r2SCAN gives tetragonal SrNi2P4 (space group No. 139) a shortest Ni–P bond length of 2.19 Å and a shortest Sr–P bond length of 3.16 Å.
r2SCAN gives orthorhombic Y11Co4In9 (space group No. 65) a shortest Y–Co bond length of 2.85 Å, a shortest Co–In bond length of 2.93 Å and a shortest Y–In bond length of 3.15 Å.
r2SCAN gives tetragonal Ti2FeRh (space group No. 123) a shortest Ti–Fe bond length of 2.64 Å and a shortest Ti–Rh bond length of 2.64 Å.
r2SCAN+rVV10 gives tetragonal Ga4SnSb2Te (space group No. 121) a shortest Ga–Sn bond length of 2.61 Å, a shortest Ga–Sb bond length of 2.65 Å and a shortest Ga–Te bond length of 2.74 Å.
r2SCAN+rVV10 predicts that monoclinic Cs2(SH)I (space group No. 11) has a shortest H–S bond length of 1.35 Å, a shortest H–I bond length of 2.94 Å and a shortest Cs–S bond length of 3.62 Å.
r2SCAN+U gives monoclinic Y4CuO7 (space group No. 12) a shortest Cu–O bond length of 1.92 Å and a shortest Y–O bond length of 2.18 Å.
r2SCAN predicts that rhombohedral Mg2Au4InSn (space group No. 166) has a shortest Mg–Au bond length of 2.86 Å, a shortest Au–In bond length of 2.88 Å and a shortest Au–Sn bond length of 2.93 Å.
r2SCAN+U gives orthorhombic LiV2O5 (space group No. 31) a shortest V–O bond length of 1.59 Å and a shortest Li–O bond length of 2.01 Å.
r2SCAN gives monoclinic BaH4I2O10·2H2O (space group No. 15) a shortest H–O bond length of 0.97 Å, a shortest I–O bond length of 1.79 Å and a shortest Ba–O bond length of 2.87 Å.
r2SCAN predicts that orthorhombic ScCu5Au6 (space group No. 65) has a shortest Cu–Au bond length of 2.66 Å and a shortest Sc–Au bond length of 2.77 Å.
r2SCAN gives orthorhombic V12GaAs3 (space group No. 47) a distance between nearest vanadium atoms of 2.34 Å, a shortest V–As bond length of 2.62 Å and a shortest V–Ga bond length of 2.64 Å.
r2SCAN gives tetragonal Zn8In (space group No. 139) a distance between nearest zinc atoms of 2.65 Å and a shortest Zn–In bond length of 2.88 Å.
r2SCAN gives CaIr2Al2 (space group P4/mbm) a shortest Ir–Al bond length of 2.62 Å and a shortest Ca–Ir bond length of 2.85 Å.
r2SCAN+rVV10 predicts that orthorhombic La2S3 (lanthanum(III) sulfide) (space group No. 62) has a shortest La–S bond length of 2.88 Å.
r2SCAN+rVV10 predicts that tetragonal Pb4SnS5 (space group No. 139) has a shortest Sn–S bond length of 2.89 Å and a shortest Pb–S bond length of 2.93 Å.
r2SCAN gives orthorhombic Sc3Co4Al (space group No. 47) a shortest Co–Al bond length of 2.56 Å and a shortest Sc–Co bond length of 2.60 Å.
r2SCAN gives monoclinic CeMgS3 (space group No. 11) a shortest Mg–S bond length of 2.54 Å and a shortest Ce–S bond length of 2.76 Å.
r2SCAN+rVV10 gives triclinic C18H26Mo4N6O14 (space group No. 2) a shortest H–O bond length of 0.97 Å, a shortest H–C bond length of 1.08 Å, a shortest N–C bond length of 1.31 Å and a shortest Mo–O bond length of 1.68 Å.
r2SCAN+U gives Tl2CuCo3F12 (space group P1) a shortest Co–F bond length of 1.84 Å, a shortest Cu–F bond length of 1.88 Å and a shortest Tl–F bond length of 2.75 Å.
r2SCAN+rVV10 predicts that trigonal U2H2I3Br (space group No. 156) has a shortest U–H bond length of 2.35 Å, a shortest U–Br bond length of 3.03 Å, a shortest H–I bond length of 3.18 Å and a shortest U–I bond length of 3.21 Å.
r2SCAN gives Y2Fe2Ni15 (space group R-3m) a distance between nearest iron atoms of 2.28 Å, a distance between nearest nickel atoms of 2.36 Å and a shortest Y–Ni bond length of 2.91 Å.
r2SCAN predicts that K2TiOS2 (space group C2/c) has a shortest Ti–O bond length of 1.70 Å, a shortest Ti–S bond length of 2.39 Å and a shortest K–O bond length of 2.63 Å.
r2SCAN gives trigonal Nb3WFe8 (space group No. 156) a distance between nearest iron atoms of 2.39 Å, a shortest Nb–Fe bond length of 2.76 Å and a shortest W–Fe bond length of 2.80 Å.
r2SCAN+rVV10 gives Na3Y2ScTe6 (space group C2/m) a shortest Sc–Te bond length of 2.97 Å, a shortest Y–Te bond length of 3.07 Å and a shortest Na–Te bond length of 3.17 Å.
r2SCAN+rVV10 predicts that rhombohedral RhI3 (rhodium(III) iodide) (space group No. 148) has a shortest Rh–I bond length of 2.67 Å.
r2SCAN+rVV10 gives triclinic C11H10BF2IN2 (space group No. 2) a shortest C–H bond length of 1.08 Å, a shortest C–N bond length of 1.35 Å, a distance between nearest carbon atoms of 1.37 Å, a shortest B–F bond length of 1.39 Å and a shortest C–I bond length of 2.07 Å.
r2SCAN gives monoclinic PdSeS (space group No. 12) a distance between nearest sulfur atoms of 2.09 Å, a shortest Pd–S bond length of 2.37 Å and a distance between nearest selenium atoms of 2.43 Å.
r2SCAN+rVV10 predicts that orthorhombic RbBi3S5 (space group No. 62) has a shortest Bi–S bond length of 2.61 Å and a shortest Rb–S bond length of 3.26 Å.
r2SCAN+rVV10 gives K3GeTe3 (space group C2/c) a distance between nearest germanium atoms of 2.49 Å, a shortest Ge–Te bond length of 2.57 Å and a shortest K–Te bond length of 3.41 Å.
r2SCAN predicts that monoclinic Ag3Al5 (space group No. 8) has a shortest Ag–Al bond length of 2.73 Å.
r2SCAN predicts that Y7Ni2Se2 (space group Imm2) has a shortest Y–Ni bond length of 2.77 Å and a shortest Y–Se bond length of 2.99 Å.
r2SCAN+U predicts that BaPu(BO3)2 (space group R-3) has a shortest B–O bond length of 1.38 Å, a shortest Pu–O bond length of 2.24 Å and a shortest Ba–O bond length of 2.76 Å.